Computed values

Within PBEsol at r2SCAN's lattice, S substituting for O adjacent to N substituting for O (S_O–N_O) in quartz (SiO2) (P3_221, trigonal) (charge state +1, C1 symmetry) is found to have a nitrogen–sulfur bond distance in the defect center of 1.733 Å.